Formula & Symmetry & Case & Functional & Remark & Result \\
\hline
triclinic Mn$_{2}$AsPSe$_{8}$ & P$\bar{1}$ & - & hybrid DFT (HSE06) & - & D(E) averaged from about 0.4 eV below to about 0.4 eV above E$_{F}$ 0.245 states/eV per atom; near-E$_{F}$ spin polarization 10.49 %; maximum atom-resolved spin moment 3.512 μB \\
monoclinic PbZnSeTe & Cc & - & DFT-PBEsol & - & shear sound speed (polycrystalline) 1.374 km s⁻¹; Θ$_{D}$ (elastic) 150.3 K \\
tetragonal AgCd$_{2}$GaSe$_{4}$ & I$\bar{4}$2m & - & r2SCAN+D3(BJ)-ATM & - & directional harmonic mean hole mass ⟨1/m$_{h}$*⟩⁻¹ 0.277 m_0 \\
monoclinic TaOCl$_{2}$Br & C2/m & - & GW (G0W0 from r2SCAN) & - & calculated bandgap energy 4.77 eV \\
orthorhombic Sc$_{3}$InYN$_{5}$ & Imm2 & - & TASK & - & effective mass of electrons 0.37 m_0 \\
orthorhombic Ag$_{2}$ZnIn & Fmmm & - & hybrid DFT (HSE06) & - & calculated bandgap energy 0.00 eV \\
rhombohedral Zn$_{3}$Al$_{2}$Te$_{6}$ & R3 & - & DFT (r2SCAN) & - & lattice parameter a 7.426 Å; cell parameter along the c axis 21.01 Å; calculated density 5.043 g/cc; avg. NN distance r$_{NN}$ 2.617 Å \\
Nb4N2PAs & P-6m2 & - & hybrid DFT (HSE06) & - & formation energy per atom -0.91 eV per atom \\
ZnCu6Si & P-6m2 & - & AM05 & - & D(E) averaged from about 0.2 eV below to about 0.2 eV above E$_{F}$ 0.291 states/eV per atom \\
rhombohedral Ca$_{2}$PtAu$_{3}$ & R$\bar{3}$m & - & DFT (r2SCAN) & - & formation energy per atom -0.75 eV per atom \\
ZrTiNb2N2 & Pm & - & r2SCAN-L & doubtful: it includes the strain energy of another functional's geometry & formation energy per atom -1.18 eV per atom \\
monoclinic Sr$_{4}$PtPd & C2/m & - & hybrid DFT (HSE06) & - & formation energy per atom -0.57 eV per atom \\
tetragonal TiAlCo$_{2}$ & P4/mmm & - & DFT (r2SCAN) & - & calculated density 6.515 g/cc; avg. NN distance r$_{NN}$ 2.517 Å; average distance between Ti and its 8 nearest neighbours 2.517 Å; average distance between Al and its 8 nearest neighbours 2.517 Å \\
hexagonal NbIrZn & P$\bar{6}$m2 & - & DFT (r2SCAN) & - & bulk resistivity × MFP, basal plane 11.18 10⁻¹⁶ Ω m²; c-axis resistivity–mean free path product 6.801 10⁻¹⁶ Ω m² \\
orthorhombic Lu$_{3}$C & Immm & - & hybrid DFT (HSE06) & without LO-TO splitting & highest-frequency Γ mode without LO–TO splitting 399 cm^-1 \\
cubic CoCuAl$_{2}$ & Fm$\bar{3}$m & fixed IrCuAl$_{2}$ cell & DFT (r2SCAN) & doubtful & magnetic moment per atom 0.23 μ_B/atom \\
orthorhombic Ga$_{2}$O$_{3}$ (gallium oxide) & Pbcn & uniaxial strain ε = -1% along [001] & hybrid DFT (HSE06) & - & lowest optical-branch frequency at the BZ center (negative for an imaginary mode) 137.9 cm^-1 \\
BaZrN2 & P4/nmm & at 8 GPa & DFT-PBEsol & doubtful & ε$_{∞}$ (isotropic average) 8.580; mean long-wavelength refractive index 2.929 \\
orthorhombic ordered RbLiMg$_{0.5}$Zn$_{0.5}$Se$_{2}$ & C222 & - & optB86b-vdW & - & atomic volume 24.9 A^3/atom \\
cubic Zr$_{3}$InC & Pm$\bar{3}$m & - & r2SCAN-L & - & formation energy per atom -0.61 eV per atom \\
triclinic MgZn$_{2}$In$_{2}$Se$_{6}$ & P1 & -2% (100) biaxial strain & DFT-PBEsol & - & strain energy 4.428 meV atom⁻¹; average in-plane stress (σ$_{xx}$ + σ$_{yy}$)/2 (tensile > 0) -1.391 GPa \\
monoclinic Mg$_{2}$ZnC$_{3}$N$_{6}$ & C2/m & under an applied pressure of 8 GPa & HSEsol & - & calculated min. direct gap 4.719 eV \\
hexagonal NbTiSi & P$\bar{6}$2m & - & PET-OMat-S (machine-learned potential) & - & c$_{44}$ 105.4 GPa; Poisson's ratio (Hill) 0.266; speed of sound (longitudinal, polycrystalline) 6.975 km s⁻¹; shear sound speed (polycrystalline) 3.937 km s⁻¹; Θ$_{D}$ (elastic) 517.5 K \\
rhombohedral CuCrSe$_{2}$ (copper chromium diselenide) & R3m & under an applied pressure of 15 GPa & hybrid DFT (HSE06) & doubtful & calculated bandgap energy 0.53 eV \\